First-principles data

tetragonal lanthanum rhodium germanide (La8RhGe5) (I-4, No. 82), N_i^{×} defect, 28-atom cell, from the pure elements / DFT (LDA) (remark: doubtful: it includes the strain energy of another functional's geometry) / formation enthalpy -2.29 eV
Ti2NbCo4Ge4 (Immm) / MACE-MPA-0 (machine-learned potential) / formation energy per atom -0.45 eV per atom